Calculated properties

Calculations on orthorhombic Mg2NiIn2 [Ibam, orthorhombic] with r2SCAN meta-GGA yield a real part of the dielectric function at 633 nm of -9.9 and an imaginary relative permittivity (2nk) at 633 nm of 18. Calculations on trigonal Th2AmO6 [P-3m1, trigonal] with r2SCAN meta-GGA yield a Th-site V_zz of -2.59 ×10²¹ V/m², a η_Q(Th) of 0.04, a Th NQCC (absolute value) of 195 MHz and a highest pure quadrupole resonance frequency of thorium of 58.4 MHz. Calculations on Rb4NpPu3O12 [Immm] with r2SCAN meta-GGA yield an electron effective mass for density of states calculations of 5.5 m_e, an effective conduction band density of states (300 K) of 3.3e+20 cm⁻³, a ΔE to next CB (same spin) of 0.00 eV, an effective mass of holes of 3.9 m_e, a density of states effective mass of holes of 3.9 m_e and an effective density of states in the valence band at 300 K of 1.9e+20 cm⁻³. Calculations on orthorhombic Tb2Ni2Al [Immm, orthorhombic] with r2SCAN meta-GGA (remark: metallic, and in good metals electrons carry most of the heat) yield a κ_el at 300 K from the Wiedemann–Franz relation of 25 W m-1 K-1, a ratio of bulk to shear moduli (K/G) of 2.60, a longitudinal acoustic velocity of 4.21 km/s, a S-wave velocity V_S of 2.12 km/s, a mean acoustic wave velocity of 2.38 km/s, a Debye temperature θ_D of 267 K and a minimum lattice contribution to the thermal conductivity of 0.67 W m-1 K-1. Calculations on monoclinic GaAl3N4 [Cm, monoclinic] with r2SCAN meta-GGA yield a N 2p electron count per atom (filled states) of 4.5 and an occupied N 2p band centre relative to the VBM of -2.43 eV. Calculations on monoclinic Fe6OF11 [Cm, monoclinic] with r²SCAN+U yield a magnetization of 0.054 T. With r2SCAN meta-GGA, we obtain for tetragonal La9ScIn2 [P4/mmm, tetragonal] an average volume per atom of 33.2 Å³/atom. With r2SCAN meta-GGA, we obtain for LaInO3 [R-3c] an effective mass of electrons in the (001) plane of 0.60 m_e and an electron effective mass along c of 0.41 m_e. With r2SCAN meta-GGA, we obtain for triclinic MgCdS2 [P1, triclinic] a Cd 4d electron count per atom (filled states) of 10, an occupied Cd 4d band centre relative to the VBM of -7.37 eV, a S 3p electron count per atom (filled states) of 5.3 and an occupied S 3p band centre relative to the VBM of -1.73 eV. With r2SCAN meta-GGA, we obtain for hexagonal Li6WAs4 [P6_3mc, hexagonal] a mean Bader charge on lithium atoms of 0.88 e, a mean Bader charge on tungsten atoms of 0.76 e and a mean Bader charge on arsenic atoms of -1.50 e. Calculations on orthorhombic BaAu3 [Pmmm, orthorhombic] with r2SCAN meta-GGA yield a distance between nearest gold atoms of 2.67 Å and a Ba–Au nearest-neighbor distance of 3.44 Å. With HSE06 hybrid DFT, we obtain for tetragonal Ag2GaSnSe4 [I-4, tetragonal] a calculated band gap of 0.00 eV. With r2SCAN meta-GGA, we obtain for hexagonal Ti5CoSn3 [P6_3/mcm, hexagonal] a magnetic moment of 0.04 μB per atom. With r2SCAN meta-GGA, we obtain for rhombohedral Zn4Ga2Al [R-3m, rhombohedral] an Al NQCC (absolute value) of 2.08 MHz and a highest pure quadrupole resonance frequency of aluminum of 0.625 MHz. With r²SCAN+rVV10, we obtain for CsInS2 [C2/c] an occupied S 3p band centre relative to the VBM of -1.23 eV. Calculations on monoclinic LiTa3O8 [C2/c, monoclinic] with r2SCAN meta-GGA yield a C46 of 8.8 GPa. With r2SCAN meta-GGA, we obtain for Ca4InGeN2 [Amm2] an ε″ (interband, 0.5 eV) of 34, an ε″ (interband, 0.75 eV) of 15, an ε″ (interband, 1 eV) of 9.8, an ε″ (interband, 1.25 eV) of 7.9, an ε″ (interband, 1.5 eV) of 7.1 and an ε″ (interband, 2 eV) of 6.6. Calculations on tetragonal LaIrInGa4 [P4/mmm, tetragonal] with r2SCAN meta-GGA yield a real part of the dielectric function at 633 nm of -3.7 and an imaginary relative permittivity (2nk) at 633 nm of 19. Calculations on monoclinic RbThBS4 [P2_1/m, monoclinic] with r2SCAN meta-GGA yield a r²SCAN bandgap excluding SOC of 2.73 eV. With r²SCAN+rVV10, we obtain for monoclinic SrCaNi [P2_1/m, monoclinic] an average volume per atom of 32.0 Å³/atom. Calculations on monoclinic Nb4Cr2C3P3 [C2/c, monoclinic] with r2SCAN meta-GGA yield a magnetization of 0.33 T and an electron spin polarisation at ε_F of 33 %. Calculations on tetragonal CsCo2P2 [I4/mmm, tetragonal] with r2SCAN meta-GGA yield a plasma frequency of 3.15 eV, an RMS Fermi velocity of 4.67 ×10⁵ m/s, a ρλ of 24.2 ×10⁻¹⁶ Ω m², a plasma frequency along the direction where it is lowest of 1.01 eV, a maximum Drude plasma frequency of 3.79 eV and a ρλ product along the best axis of 16.7 ×10⁻¹⁶ Ω m². With r2SCAN meta-GGA, we obtain for monoclinic NiIrCu2 [C2/m, monoclinic] a Ni 3d projected DOS at the Fermi level (states/eV per Ni atom) of 1.05, an Ir 5d projected DOS at the Fermi level (states/eV per Ir atom) of 1.27 and a Cu 3d projected DOS at the Fermi level (states/eV per Cu atom) of 0.23. Calculations on monoclinic C16H8O8Th [C2/c, monoclinic] with r²SCAN+rVV10 yield a C46 of -7.4 GPa. Calculations on orthorhombic TlAlTiO4 [Imm2, orthorhombic] with r2SCAN meta-GGA yield a Tl 6s electron count per atom (filled states) of 1.9, an occupied Tl 6s band centre relative to the VBM of -2.79 eV, a Tl 6p electron count per atom (filled states) of 0.5, an occupied Tl 6p band centre relative to the VBM of -2.18 eV, an Al 3p electron count per atom (filled states) of 0.7 and an occupied Al 3p band centre relative to the VBM of -3.09 eV. With r²SCAN+U+rVV10, we obtain for Tl2Ni(SeO3)2 [C2/m] an average electron effective mass of 22.00 m_e. Calculations on orthorhombic Ag2(BF4)F2 [Pmc2_1, orthorhombic] with HSE06 hybrid DFT yield a calculated smallest valence-to-conduction band separation at the same k-point of 0.10 eV. With r²SCAN+rVV10, we obtain for tetragonal LaUO2I2 [P4mm, tetragonal] a calculated band gap of 0.70 eV. Calculations on Na2Cd3Si3O10 [C2/c] with r2SCAN meta-GGA yield an electron effective mass at 23° from [101] of 0.41 m_e, an electron m* (∥ b) of 0.42 m_e and an effective mass of electrons in the [10−1] direction of 0.45 m_e. With r2SCAN meta-GGA, we obtain for trigonal Mg3Au [P-3c1, trigonal] an incompressibility of 64 GPa. Calculations on orthorhombic potassium pentafluorobismuthate(III) [Pnma, orthorhombic] with r2SCAN meta-GGA yield an effective mass of holes in the b direction of 3.2 m_e, a hole effective mass along the c axis of 20 m_e and a m_h* (∥ a) of 24 m_e. Calculations on orthorhombic Ti6NbIn5 [Cmmm, orthorhombic] with r2SCAN meta-GGA yield an In 5p electron count per atom (filled states) of 2.5 and a normalized first moment of the occupied In 5p projected density of states about E_F of -2.88 eV.